{"compound": "near-interface Si dangling bond backed by three O, SiO2 on Si0.75Ge0.25(001) strained to Si", "system": "3.6 Å into the amorphous SiO2 from interface 2, total charge 0, reaction: Si-H + HF → Si-F + H2", "method": "r2SCAN", "remark": "one path at one site in one model; the products have a lower arrangement; not checked against measurements", "EFS relative to isolated neutral passivated site + HF(g) [eV]": -1.41}
{"compound": "Ge-doped orthorhombic Pbcn Hf0.5Zr0.5O2 with 37.5% of cation sites doped", "system": "zero pressure, one Ge12Hf10Zr10O64 SQS", "method": "r2SCAN+rVV10", "remark": "not checked against measurements", "shortest pseudocubic lattice parameter [Å]": 4.834, "median of the three pseudocubic lattice parameters [Å]": 4.965, "length of the longest pseudocubic cell edge [Å]": 5.351}